Relaxed structures from a DFT study of these cases:
- a Si vacancy with added 3 H near the interface of HfO2/SiO2 on Si(001)
- a Si vacancy near the interface of HfO2/SiO2 on Si(001)

They can include metastable forms and reference structures, such as a clean host or a free molecule. Learned potentials proposed many of the starting structures, and made any amorphous part.

A periodic cell (H7Hf33O130Si121, charge -1), relaxed in r2SCAN:
291
Lattice="10.8885 0 0 0 10.8885 0 1.0762 -0.3654 37.9438" pbc="T T T"
O 2.858 2.725 0.095
O 8.323 8.105 0.152
Si 9.465 9.263 0.245
Si 4.037 3.85 0.267
Si 1.599 1.729 0.401
Si 2.009 7.043 0.361
Si 4.108 9.378 0.396
Si 7.52 1.792 0.549
Si 7.206 6.968 0.479
Si 9.189 3.572 0.582
Si 0.247 8.143 1.521
Si 2.833 0.044 1.591
Si 5.68 2.772 1.622
Si 8.49 0.013 1.696
Si 3.034 5.457 1.701
Si 5.639 8.191 1.725
Si 0.109 2.761 1.835
Si 8.315 5.379 1.774
Si 4.283 1.373 2.949
Si 9.791 6.789 2.978
Si 1.534 9.526 2.979
Si 7.041 9.567 3.032
Si 6.929 4.092 3.13
Si 1.568 4.152 3.054
Si 4.349 6.797 3.11
Si 9.791 1.288 3.176
Si 5.637 0.027 4.366
Si 2.943 2.732 4.352
Si 8.348 2.698 4.418
Si 0.22 5.486 4.423
Si 2.917 8.184 4.367
Si 8.411 8.159 4.354
Si 5.652 5.454 4.51
Si 0.265 10.83 4.478
Si 9.731 4.085 5.749
Si 4.289 9.541 5.74
Si 1.625 1.367 5.763
Si 6.988 1.358 5.776
Si 4.258 4.074 5.787
Si 1.571 6.843 5.77
Si 7.062 6.821 5.781
Si 9.739 9.495 5.785
Si 2.964 0.017 7.148
Si 8.37 -0.011 7.114
Si 0.214 2.713 7.087
Si 5.639 2.726 7.133
Si 2.914 5.467 7.121
Si 5.672 8.189 7.099
Si 8.393 5.437 7.151
Si 0.209 8.157 7.158
Si 4.337 1.358 8.525
Si 9.733 1.371 8.461
Si 1.537 4.105 8.453
Si 7.021 4.058 8.497
Si 4.303 6.823 8.461
Si 9.739 6.803 8.529
Si 1.575 9.532 8.493
Si 7.011 9.54 8.489
Si 11.056 -0.023 9.832
Si 2.923 2.768 9.783
Si 5.663 5.462 9.818
Si 2.963 8.188 9.849
Si 5.767 0.061 9.887
Si 8.319 2.634 9.86
Si 11.087 5.43 9.875
Si 8.365 8.184 9.872
Si 1.569 1.374 11.085
Si 4.209 4.198 11.147
Si 9.665 4.054 11.169
Si 1.552 6.849 11.202
Si 6.987 6.816 11.221
Si 4.384 9.553 11.173
Si 9.68 9.556 11.286
Si 6.907 1.493 11.351
H 5.001 3.319 12.027
Si 2.975 0.055 12.41
Si 11.054 2.654 12.433
Si 8.267 0.031 12.626
Si 2.931 5.545 12.568
Si 8.362 5.467 12.564
Si 5.68 8.188 12.631
Si 11.083 8.185 12.587
H 5.341 1.845 13.363
H 6.264 3.295 13.489
Si 1.552 4.036 13.688
Si 1.664 9.592 13.757
Si 9.76 1.317 13.915
Si 9.734 6.803 13.954
Si 4.249 6.889 14.025
Si 4.225 1.162 14.063
Si 7.01 9.52 14.134
Si 7.152 4.25 14.179
Si 2.616 2.512 15.078
Si 10.999 5.188 15.085
Si 0.544 0.19 15.159
Si 8.823 2.992 15.242
Si 3.251 8.697 15.231
Si 5.07 10.271 15.326
Si 5.872 5.839 15.356
Si 8.239 7.903 15.46
O 1.512 1.428 15.629
O 9.983 4.053 15.771
O 6.987 6.929 15.851
H 0.914 5.847 16.142
O 3.036 3.355 16.413
O 8.249 2.194 16.561
O 11.205 10.249 16.573
O 5.099 5.458 16.75
O 2.45 8.582 16.703
H 5.346 10.651 16.744
O 8.933 8.147 16.952
Si 1.281 9.355 17.536
O 6.485 3.576 17.88
Si 7.87 2.747 18.025
Si 2.592 3.401 17.96
O 10.033 5.946 17.988
O 1.074 4.002 18.119
Si 5.314 4.666 18.123
Si 9.781 7.537 18.194
O 11.211 8.283 18.287
O 2.684 1.915 18.574
O 9.216 3.514 18.561
Si 10.502 4.533 18.647
O 3.835 4.214 18.651
O 1.992 10.264 18.683
O 7.438 1.546 19
O 5.949 5.578 19.309
Si 2.075 0.764 19.507
O 8.983 7.748 19.634
O 0.57 1.275 19.88
O 6.664 10.094 19.989
O 10.723 4.804 20.225
Si 7.531 0.568 20.261
O 9.125 0.27 20.445
Si 6.378 5.194 20.818
O 2.931 0.594 20.871
Si 10.395 1.044 21.045
O 7.822 4.545 21.113
Si 9.187 8 21.222
Hf 5.995 8.811 21.302
O 5.277 4.159 21.449
O 6.367 6.669 21.522
O 10.351 8.966 21.596
O 7.079 1.222 21.661
O 3.248 5.769 21.665
Hf 9.72 4.481 21.817
O 10.039 2.431 21.892
O 4.144 8.243 21.895
O 9.319 6.596 22.09
O 1.544 7.708 22.149
O 7.845 8.578 22.055
O 2.837 3.155 22.171
Si 3.879 4.374 22.193
O 11.049 0.293 22.331
Si 3.007 7.195 22.371
O 5.391 10.283 22.575
Hf 3.14 1.042 22.777
O 11.286 4.824 23.15
Hf 0.686 9.245 23.121
Hf 7.575 6.641 23.33
O 2.579 9.966 23.288
Hf 6.572 0.856 23.537
O 4.895 1.963 23.582
O 1.587 1.821 23.737
O 6.462 5.013 23.823
Hf 10.431 1.55 23.946
O 3.831 4.608 23.852
O 8.405 1.992 24.007
O 8.853 4.876 23.958
O 3.336 7.214 24.047
O 5.872 7.619 24.05
Hf 4.434 9.199 24.12
Hf 1.838 3.835 24.174
Hf 10.421 6.044 24.73
O 11.455 7.839 24.658
O 10.624 10.612 24.727
O 8.72 7.463 24.788
O 6.215 10.151 24.892
Hf 7.5 3.615 25.009
Hf 5.033 5.929 24.985
O 3.713 0.341 25.06
O 10.992 3.077 25.257
O 6.575 1.677 25.545
O 1.37 5.488 25.468
Hf 4.535 2.204 25.716
O 2.711 3.017 25.899
O 5.582 4.016 25.932
Hf 2.149 7.324 26.006
O 3.709 8.778 26.027
O 6.692 6.277 26.325
O 3.751 6.028 26.506
O 8.596 9.777 26.522
O 9.782 6.002 26.606
Hf 6.811 -0.238 26.755
O 1.449 0.779 26.843
Hf 8.29 7.592 26.781
Hf 10.516 10.427 26.782
O 7.99 3.763 26.904
O 1.273 9.125 26.864
Hf 3.015 10.479 26.9
O 9.918 1.458 27.032
Hf 0.932 2.719 27.154
O 4.686 0.896 27.35
O 6.485 8.823 27.553
Hf 6.502 4.918 27.89
O 9.964 7.95 28.018
O 1.94 6.912 28.067
O 7.26 1.138 28.189
O 10.383 3.919 28.196
O 2.232 3.798 28.314
Hf 8.87 2.501 28.375
O 4.896 3.674 28.454
Hf 3.371 5.476 28.49
O 8.015 6.176 28.546
Hf 9.947 5.859 28.747
O 5.216 6.394 28.844
O 2.765 9.727 28.863
O 10.613 10.339 28.866
Hf 0.826 8.516 28.972
Hf 5.59 1.884 29.201
O 0.918 1.871 29.338
O 7.292 3.474 29.399
Hf 5.754 8.333 29.383
O 5.403 10.493 29.657
O 3.718 1.512 29.887
O 11.064 6.938 30.104
Hf 2.348 2.975 30.194
O 9.274 1.887 30.266
O 2.897 5.115 30.375
O 7.37 8.204 30.359
Hf 3.599 10.369 30.518
Hf 10.892 0.493 30.578
O 9.53 4.671 30.729
O 4.394 8.476 30.88
O 0.909 9.364 30.878
O 5.84 2.507 31.229
Hf 7.92 3.249 31.391
O 1.934 0.859 31.594
O 1.044 3.689 31.644
Si 10.566 4.506 31.95
Si 7.702 8.402 31.928
O 3.492 3.381 32.062
O 7.06 4.932 32.061
Hf 11.156 7.87 32.136
O 2.385 7.213 32.247
O 9.163 7.84 32.184
O 9.87 0.094 32.264
O 7.454 9.951 32.296
Si 4.821 2.598 32.505
Hf 2.504 5.185 32.457
O 7.795 1.704 32.609
O 11.226 5.816 32.613
O 6.491 7.591 32.746
O 3.194 9.836 32.688
Si 8.397 0.246 32.911
O 4.248 1.11 32.861
O 4.714 5.945 32.932
Si 2.732 0.475 32.984
O 9.743 3.594 33.048
Hf 4.044 7.953 32.954
Si 6.364 5.937 33.084
O 5.434 3.31 33.834
O 11.18 8.724 33.917
O 1.909 0.776 34.302
O 2.43 5.2 34.412
O 8.248 0.064 34.53
O 7.175 5.833 34.493
Si 9.968 3.437 34.716
O 3.4 7.617 34.803
O 11.496 2.881 35.041
O 8.769 2.509 35.229
O 9.243 7.465 35.215
O 3.474 2.537 35.297
O 9.625 4.914 35.26
Si 1.943 1.955 35.432
Si 5.102 2.794 35.367
Si 2.428 6.452 35.437
Si 10.738 8.14 35.352
O 6.186 1.563 35.504
Si 8.472 6.06 35.464
Si 7.799 1.238 35.55
O 11.806 6.976 35.702
O 5.431 3.807 36.597
O 10.799 9.223 36.585
O 1.854 1.267 36.89
O 2.855 5.886 36.894
O 8.159 0.776 37.04
O 7.853 5.992 36.958
H 5.832 9.58 37.125
H 10.746 3.621 37.19
O 4.106 7.874 37.851

A periodic cell (H7Hf33O130Si121, charge -1), relaxed in r2SCAN:
291
Lattice="10.8885 0 0 0 10.8885 0 1.0762 -0.3654 37.9438" pbc="T T T"
O 2.85 2.741 0.097
O 8.317 8.12 0.154
Si 9.459 9.277 0.247
Si 4.029 3.865 0.269
Si 1.593 1.743 0.403
Si 2.003 7.058 0.363
Si 4.102 9.392 0.398
Si 7.201 6.981 0.481
Si 7.512 1.807 0.551
Si 9.183 3.587 0.584
Si 0.241 8.158 1.523
Si 2.829 0.059 1.593
Si 5.673 2.791 1.624
Si 8.482 0.029 1.697
Si 3.027 5.472 1.704
Si 5.632 8.204 1.726
Si 0.104 2.776 1.836
Si 8.311 5.394 1.776
Si 4.276 1.39 2.952
Si 9.787 6.804 2.981
Si 1.53 9.54 2.98
Si 7.034 9.582 3.032
Si 6.923 4.109 3.131
Si 1.561 4.168 3.059
Si 4.342 6.812 3.115
Si 9.785 1.303 3.176
Si 5.63 0.041 4.366
Si 2.937 2.749 4.358
Si 8.344 2.715 4.418
Si 0.214 5.502 4.43
Si 2.91 8.199 4.373
Si 8.405 8.174 4.354
Si 0.26 -0.043 4.476
Si 5.645 5.467 4.514
Si 4.282 9.562 5.744
Si 1.614 1.384 5.764
Si 6.985 1.372 5.771
Si 4.254 4.088 5.796
Si 9.72 4.102 5.754
Si 7.056 6.839 5.78
Si 1.572 6.853 5.778
Si 9.741 9.504 5.782
Si 8.371 0.003 7.103
Si 0.221 2.747 7.091
Si 5.642 2.735 7.135
Si 2.913 5.48 7.134
Si 5.651 8.189 7.1
Si 2.953 0.037 7.152
Si 8.382 5.458 7.155
Si 0.207 8.168 7.161
Si 9.755 1.371 8.444
Si 4.299 1.405 8.526
Si 1.559 4.107 8.477
Si 6.985 4.105 8.502
Si 4.315 6.812 8.487
Si 9.739 6.814 8.533
Si 1.575 9.542 8.498
Si 7.026 9.526 8.462
Si 5.691 -0.003 9.811
Si 11.075 -0.001 9.842
Si 8.387 2.72 9.797
Si 2.953 8.181 9.849
Si 2.988 2.858 9.853
Si 5.582 5.405 9.89
Si 11.106 5.453 9.874
Si 8.354 8.178 9.878
Si 1.605 1.407 11.069
Si 7.101 1.294 11.157
Si 9.7 4.085 11.19
Si 1.574 6.842 11.228
Si 6.968 6.798 11.206
Si 4.368 9.531 11.191
Si 9.696 9.55 11.272
Si 4.404 4 11.358
H 6.201 2.234 11.856
Si 2.998 0.086 12.409
Si 11.084 2.662 12.435
Si 2.995 5.487 12.503
Si 8.374 5.497 12.565
Si 5.677 8.166 12.636
Si 11.103 8.2 12.592
Si 8.314 -0.017 12.696
H 6.252 3.372 13.414
H 5.365 1.925 13.552
Si 1.574 4.06 13.683
Si 1.684 9.614 13.756
Si 9.784 1.341 13.922
Si 9.749 6.824 13.959
Si 4.228 6.864 14.014
Si 4.227 1.167 14.096
Si 7.16 4.264 14.161
Si 6.984 9.497 14.154
Si 2.609 2.525 15.083
Si 11.01 5.198 15.079
Si 0.556 0.198 15.165
Si 8.822 3.008 15.241
Si 3.25 8.68 15.229
Si 5.868 5.84 15.345
Si 5.057 10.259 15.352
Si 8.241 7.897 15.467
O 1.5 1.449 15.645
O 9.981 4.071 15.762
O 6.992 6.918 15.852
H 0.915 5.854 16.146
O 3.036 3.367 16.417
O 8.249 2.207 16.558
O 11.206 10.25 16.571
O 5.105 5.453 16.744
O 2.441 8.574 16.7
H 5.349 10.619 16.771
O 8.929 8.151 16.96
Si 1.281 9.355 17.536
O 6.488 3.58 17.89
Si 7.874 2.752 18.026
Si 2.593 3.409 17.964
O 10.032 5.952 17.992
O 1.076 4.011 18.124
Si 5.316 4.672 18.123
Si 9.78 7.542 18.2
O 11.208 8.291 18.293
O 2.683 1.922 18.576
O 9.219 3.518 18.561
O 3.838 4.221 18.654
Si 10.504 4.54 18.651
O 1.997 10.269 18.677
O 7.446 1.546 18.995
O 5.949 5.588 19.308
Si 2.075 0.768 19.504
O 8.981 7.753 19.639
O 0.567 1.273 19.877
O 6.663 10.099 19.99
O 10.723 4.811 20.229
Si 7.531 0.573 20.261
O 9.124 0.272 20.453
Si 6.378 5.201 20.816
O 2.929 0.597 20.869
Si 10.396 1.047 21.046
O 7.82 4.551 21.111
Si 9.185 8.006 21.227
Hf 5.993 8.816 21.302
O 5.276 4.167 21.448
O 6.367 6.675 21.524
O 10.349 8.972 21.601
O 7.074 1.231 21.658
O 3.245 5.775 21.666
Hf 9.718 4.486 21.819
O 10.04 2.436 21.891
O 4.143 8.249 21.896
O 9.317 6.601 22.094
O 7.842 8.584 22.059
O 2.836 3.16 22.169
Si 3.878 4.38 22.192
O 1.542 7.715 22.151
O 11.053 0.3 22.332
Si 3.005 7.201 22.372
O 5.391 10.288 22.576
Hf 3.137 1.048 22.775
Hf 0.685 9.252 23.124
O 11.284 4.83 23.151
Hf 7.572 6.647 23.333
O 2.579 9.973 23.289
Hf 6.571 0.863 23.535
O 4.892 1.968 23.581
O 1.587 1.828 23.739
O 6.46 5.019 23.825
Hf 10.43 1.557 23.947
O 3.83 4.613 23.852
O 8.404 1.999 24.006
O 8.851 4.882 23.96
O 3.334 7.219 24.049
O 5.87 7.625 24.052
Hf 4.433 9.205 24.122
Hf 1.837 3.842 24.175
Hf 10.419 6.051 24.731
O 11.454 7.846 24.661
O 10.623 10.62 24.729
O 8.718 7.469 24.79
O 6.214 10.158 24.892
Hf 7.498 3.621 25.011
Hf 5.03 5.935 24.986
O 3.711 0.347 25.062
O 10.991 3.083 25.258
O 6.573 1.684 25.544
O 1.368 5.495 25.469
Hf 4.532 2.21 25.715
O 2.709 3.024 25.901
O 5.579 4.022 25.934
Hf 2.147 7.331 26.008
O 3.706 8.784 26.029
O 6.689 6.285 26.327
O 3.749 6.035 26.508
O 8.594 9.784 26.523
O 9.78 6.01 26.607
Hf 6.81 -0.23 26.755
O 1.447 0.787 26.845
Hf 8.287 7.599 26.782
Hf 10.513 10.435 26.784
O 7.987 3.77 26.905
O 1.271 9.133 26.866
Hf 3.013 10.486 26.902
O 9.915 1.465 27.035
Hf 0.929 2.726 27.155
O 4.683 0.905 27.351
O 6.482 8.832 27.554
Hf 6.5 4.927 27.891
O 9.962 7.959 28.019
O 1.938 6.919 28.069
O 7.257 1.147 28.19
O 10.381 3.927 28.198
O 2.229 3.805 28.316
Hf 8.867 2.509 28.376
O 4.893 3.685 28.457
Hf 3.369 5.484 28.492
O 8.013 6.184 28.548
Hf 9.945 5.867 28.748
O 5.213 6.403 28.846
O 2.763 9.735 28.865
O 10.61 10.347 28.868
Hf 0.824 8.524 28.974
Hf 5.587 1.892 29.202
O 0.914 1.879 29.341
O 7.289 3.482 29.401
Hf 5.75 8.343 29.385
O 5.4 10.503 29.66
O 3.715 1.521 29.889
O 11.061 6.947 30.106
Hf 2.344 2.984 30.197
O 9.27 1.895 30.268
O 2.893 5.124 30.377
O 7.366 8.214 30.36
Hf 3.595 10.379 30.52
Hf 10.888 0.502 30.58
O 9.526 4.68 30.73
O 4.391 8.486 30.883
O 0.907 9.373 30.88
O 5.836 2.517 31.231
Hf 7.916 3.259 31.393
O 1.93 0.869 31.596
O 1.04 3.699 31.647
Si 7.698 8.412 31.93
Si 10.562 4.516 31.951
O 3.487 3.39 32.064
O 7.056 4.942 32.063
Hf 11.153 7.879 32.138
O 2.382 7.222 32.249
O 9.16 7.85 32.185
O 9.867 0.103 32.267
O 7.451 9.96 32.299
Si 4.817 2.608 32.507
Hf 2.5 5.195 32.459
O 7.792 1.713 32.611
O 11.223 5.825 32.615
O 6.488 7.6 32.748
O 3.191 9.847 32.69
Si 8.393 0.256 32.913
O 4.245 1.121 32.864
O 4.71 5.955 32.934
Si 2.729 0.485 32.987
O 9.738 3.605 33.05
Hf 4.04 7.963 32.956
Si 6.36 5.947 33.086
O 5.429 3.322 33.836
O 11.176 8.735 33.919
O 1.905 0.786 34.304
O 2.425 5.212 34.414
O 8.242 0.076 34.533
O 7.17 5.843 34.495
Si 9.963 3.449 34.717
O 3.396 7.629 34.804
O 11.49 2.892 35.042
O 8.763 2.521 35.231
O 9.238 7.477 35.217
O 3.468 2.549 35.299
O 9.621 4.926 35.261
Si 1.938 1.966 35.433
Si 5.096 2.807 35.37
Si 2.423 6.465 35.439
Si 10.733 8.152 35.354
O 6.179 1.575 35.507
Si 8.468 6.071 35.466
Si 7.793 1.25 35.552
O 11.801 6.989 35.704
O 5.425 3.821 36.599
O 10.793 9.236 36.586
O 1.848 1.279 36.892
O 2.85 5.899 36.896
O 8.152 0.79 37.042
O 7.849 6.004 36.961
H 5.827 9.594 37.126
H 10.736 3.636 37.192
O 4.098 7.89 37.853

A periodic cell (H7Hf33O130Si121, net moment 1 μB), relaxed in r2SCAN:
291
Lattice="10.8885 0 0 0 10.8885 0 1.0762 -0.3654 37.9438" pbc="T T T"
O 2.852 2.741 0.119
O 8.315 8.124 0.173
Si 9.461 9.277 0.239
Si 4.033 3.865 0.262
Si 1.592 1.743 0.397
Si 2.005 7.055 0.353
Si 4.103 9.395 0.392
Si 7.514 1.806 0.542
Si 7.2 6.98 0.474
Si 9.185 3.588 0.58
Si 0.242 8.156 1.515
Si 2.827 0.06 1.589
Si 5.675 2.789 1.62
Si 8.486 0.029 1.69
Si 3.031 5.472 1.697
Si 5.633 8.205 1.72
Si 0.102 2.775 1.833
Si 8.31 5.394 1.773
Si 4.274 1.389 2.946
Si 1.563 4.169 3.048
Si 9.786 6.806 2.973
Si 1.527 9.539 2.972
Si 7.035 9.584 3.023
Si 6.923 4.109 3.128
Si 4.342 6.813 3.105
Si 9.783 1.304 3.172
Si 2.932 2.747 4.349
Si 8.405 8.178 4.346
Si 5.63 0.042 4.357
Si 8.342 2.715 4.412
Si 0.215 5.502 4.416
Si 2.908 8.197 4.36
Si 5.645 5.471 4.506
Si 0.255 10.843 4.47
Si 9.726 4.102 5.74
Si 4.281 9.557 5.728
Si 1.61 1.379 5.758
Si 6.983 1.371 5.764
Si 4.251 4.089 5.78
Si 7.059 6.84 5.773
Si 1.566 6.857 5.765
Si 9.734 9.508 5.781
Si 2.946 0.021 7.136
Si 8.362 0.007 7.106
Si 0.202 2.733 7.085
Si 5.637 2.737 7.119
Si 2.908 5.48 7.114
Si 8.396 5.462 7.139
Si 5.66 8.204 7.09
Si 0.203 8.169 7.154
Si 1.53 4.122 8.446
Si 4.308 1.382 8.496
Si 9.727 1.375 8.461
Si 7.004 4.095 8.471
Si 4.294 6.842 8.45
Si 9.737 6.821 8.53
Si 1.564 9.542 8.493
Si 7.018 9.543 8.477
Si 5.682 0.018 9.845
Si 11.055 -0.008 9.839
Si 8.353 2.725 9.836
Si 2.91 2.779 9.773
Si 5.661 5.493 9.804
Si 2.949 8.188 9.845
Si 11.093 5.447 9.871
Si 8.359 8.193 9.878
Si 1.577 1.38 11.089
Si 4.245 4.177 11.115
Si 7.084 1.298 11.195
Si 9.694 4.086 11.198
Si 1.577 6.829 11.211
Si 6.993 6.819 11.229
Si 4.36 9.527 11.196
Si 9.695 9.55 11.283
H 5.103 3.255 11.902
Si 2.973 0.056 12.419
Si 11.071 2.658 12.442
Si 2.971 5.51 12.578
Si 8.379 5.488 12.581
Si 5.682 8.178 12.642
Si 11.105 8.175 12.596
Si 8.31 -0.011 12.721
H 5.365 1.839 13.393
H 6.34 3.27 13.436
Si 1.568 4.032 13.704
Si 1.675 9.584 13.766
Si 9.795 1.333 13.944
Si 9.757 6.81 13.971
Si 4.26 6.878 14.039
Si 4.243 1.145 14.066
Si 7.177 4.238 14.174
Si 6.997 9.486 14.175
Si 2.639 2.51 15.091
Si 11.023 5.194 15.104
Si 0.566 0.176 15.177
Si 3.252 8.683 15.249
Si 8.84 2.997 15.268
Si 5.876 5.811 15.362
Si 5.066 10.262 15.354
Si 8.257 7.88 15.485
O 1.551 1.405 15.622
O 10.003 4.058 15.771
O 7.017 6.88 15.838
H 0.942 5.855 16.154
O 3.046 3.352 16.421
O 8.259 2.192 16.568
O 11.214 10.24 16.581
O 5.105 5.441 16.749
O 2.449 8.571 16.708
H 5.343 10.654 16.765
O 8.939 8.135 16.966
Si 1.287 9.349 17.559
O 6.497 3.574 17.865
Si 7.878 2.743 18.042
Si 2.598 3.395 17.976
O 10.046 5.939 17.986
O 1.082 4 18.118
Si 5.325 4.659 18.136
Si 9.787 7.525 18.218
O 11.216 8.276 18.294
O 2.688 1.904 18.571
O 9.228 3.509 18.556
O 3.845 4.207 18.654
Si 10.513 4.53 18.667
O 2.006 10.262 18.687
O 7.434 1.542 19.003
O 5.964 5.574 19.308
Si 2.084 0.762 19.524
O 8.985 7.74 19.642
O 0.576 1.268 19.883
O 6.667 10.091 19.991
O 10.733 4.805 20.235
Si 7.534 0.562 20.269
O 9.132 0.273 20.433
Si 6.39 5.198 20.826
O 2.943 0.592 20.878
Si 10.398 1.044 21.05
O 7.832 4.542 21.103
Si 9.193 8.003 21.234
Hf 5.998 8.817 21.32
O 5.284 4.165 21.448
O 6.382 6.675 21.52
O 10.365 8.967 21.583
O 7.088 1.218 21.667
O 3.253 5.769 21.666
Hf 9.723 4.481 21.834
O 10.043 2.433 21.888
O 4.146 8.243 21.882
O 9.322 6.597 22.094
O 1.548 7.708 22.149
O 7.855 8.587 22.064
O 2.849 3.153 22.172
Si 3.886 4.376 22.198
O 11.045 0.293 22.335
Si 3.012 7.197 22.37
O 5.388 10.293 22.583
Hf 3.151 1.045 22.792
Hf 0.691 9.244 23.123
O 11.293 4.827 23.152
Hf 7.581 6.651 23.341
O 2.582 9.967 23.29
Hf 6.578 0.859 23.548
O 4.904 1.972 23.589
O 1.591 1.823 23.737
O 6.469 5.022 23.822
O 3.837 4.613 23.855
Hf 10.435 1.551 23.954
O 8.41 1.998 24.008
O 8.86 4.878 23.956
O 3.343 7.22 24.046
O 5.876 7.63 24.044
Hf 4.434 9.206 24.13
Hf 1.844 3.838 24.179
Hf 10.428 6.046 24.738
O 11.461 7.84 24.659
O 10.63 10.613 24.731
O 8.728 7.468 24.794
O 6.217 10.156 24.898
Hf 7.503 3.62 25.013
Hf 5.037 5.936 24.986
O 3.715 0.347 25.057
O 10.997 3.082 25.259
O 1.377 5.491 25.472
O 6.582 1.682 25.552
Hf 4.541 2.212 25.724
O 2.715 3.02 25.902
O 5.586 4.023 25.931
Hf 2.153 7.328 26.01
O 3.712 8.783 26.032
O 6.697 6.282 26.324
O 3.757 6.034 26.508
O 8.598 9.781 26.526
O 9.787 6.005 26.611
Hf 6.814 -0.236 26.763
O 1.451 0.785 26.846
Hf 8.293 7.598 26.787
Hf 10.517 10.431 26.787
O 7.993 3.768 26.906
O 1.276 9.13 26.866
Hf 3.015 10.485 26.903
O 9.919 1.463 27.033
Hf 0.933 2.724 27.158
O 4.688 0.898 27.352
O 6.49 8.823 27.557
Hf 6.505 4.925 27.891
O 9.968 7.954 28.021
O 1.942 6.914 28.07
O 7.262 1.141 28.195
O 10.385 3.922 28.202
O 2.235 3.8 28.318
Hf 8.872 2.505 28.377
O 4.899 3.676 28.45
Hf 3.373 5.48 28.491
O 8.018 6.181 28.548
Hf 9.95 5.863 28.75
O 5.218 6.396 28.847
O 2.766 9.731 28.863
O 10.614 10.343 28.87
Hf 0.829 8.521 28.974
Hf 5.591 1.888 29.202
O 0.918 1.875 29.342
O 7.292 3.479 29.401
Hf 5.757 8.336 29.386
O 5.403 10.493 29.657
O 3.721 1.516 29.893
O 11.065 6.945 30.11
Hf 2.349 2.978 30.198
O 9.273 1.892 30.271
O 2.899 5.121 30.378
O 7.373 8.21 30.364
Hf 3.599 10.372 30.517
Hf 10.892 0.499 30.581
O 9.529 4.676 30.734
O 4.395 8.479 30.885
O 0.915 9.371 30.881
O 5.843 2.51 31.233
Hf 7.92 3.254 31.391
O 1.935 0.867 31.599
O 1.046 3.697 31.648
Si 7.702 8.411 31.933
Si 10.568 4.514 31.953
O 3.493 3.388 32.066
O 7.062 4.937 32.066
Hf 11.156 7.876 32.132
O 9.163 7.85 32.194
O 9.872 0.099 32.27
O 2.386 7.22 32.252
O 7.452 9.959 32.303
Si 4.822 2.604 32.506
Hf 2.505 5.193 32.454
O 7.799 1.714 32.621
O 11.226 5.823 32.618
O 3.198 9.845 32.693
O 6.492 7.598 32.751
Si 8.398 0.253 32.913
O 4.25 1.121 32.877
O 4.714 5.951 32.937
Si 2.735 0.482 32.987
Hf 4.046 7.96 32.952
O 9.747 3.601 33.055
Si 6.364 5.945 33.084
O 5.433 3.32 33.837
O 11.187 8.729 33.92
O 1.912 0.784 34.307
O 2.425 5.206 34.415
O 8.25 0.072 34.536
O 7.174 5.84 34.497
Si 9.969 3.446 34.716
O 3.402 7.626 34.809
O 11.495 2.891 35.055
O 8.773 2.519 35.244
O 9.245 7.474 35.228
O 3.474 2.546 35.315
O 9.626 4.921 35.271
Si 10.742 8.146 35.349
Si 1.942 1.965 35.43
Si 5.101 2.804 35.364
Si 2.429 6.461 35.432
Si 7.799 1.248 35.546
O 6.186 1.575 35.514
Si 8.473 6.067 35.46
O 11.81 6.989 35.721
O 5.428 3.817 36.601
O 10.794 9.234 36.586
O 1.85 1.278 36.895
O 2.858 5.893 36.895
O 8.151 0.785 37.044
O 7.852 6.002 36.96
H 5.829 9.6 37.125
H 10.751 3.646 37.196
O 4.099 7.893 37.86
